DFT results

[HSE06] LiCdInTe2Se (P1), P1 atomic arrangement with 50% mixed pairs: formation enthalpy = -0.8 eV atom⁻¹
[r2SCAN+rVV10] Ta4RhFe3 (P4/mmm): V/N = 15 Å3/atom
[HSE12] Ba2HgMoO6 (I4/m): computed lowest direct bandgap = 3.759 eV
[PET-OMAD-S (machine-learned potential)] Cs4CdBi2Cl12 (R-3m): V/N = 32 Å3/atom
[TM] W2Ge (P-31m): V/N = 18 Å3/atom
[PBEsol] Sc2MnTeO8 (Cmmm), AFM stacking of FM (010) layers: maximum atom-resolved spin moment = 2.720 μ_B, median energy of optical transitions = 5.499 eV, ΔE vs. FM start = -4.57 meV per Mn atom
[LDA] NiCu5Pd3 (Imm2): DOS near E_F (about ±0.2 eV) = 0.651 states/eV per atom
[HSE06] Li7Mn5O12 (P2/m), (100) in-plane biaxial strain of -2%: total magnetic moment per atom = 0.5 μ_B/atom
[GW (G₀W₀@r2SCAN)] BaLi4Sb2 (R-3m), +4.5% shear strain between [0001] and [11-20]: computed band gap = 1.2 eV
[HSE06] scheelite-type hafnium germanate, +6.75% [110]/[001] shear strain (remark: doubtful: two programs disagree under PBEsol): mean distance to the closest neighbouring atom = 1.822 angstrom, d_min(O–first shell) = 1.764 angstrom, longest O–X distance (X = first-shell neighbor) = 1.769 angstrom
[PET-OMAD-S (machine-learned potential)] Cd2Al3GaTe8 (C2): V/N = 32 Å3/atom
[LDA] CoPt2In3 (P-3m1): DOS near E_F (about ±0.2 eV) = 0.674 states/eV per atom, spin polarization P close to the Fermi level = -40.18 %, maximum atom-resolved spin moment = 0.881 μ_B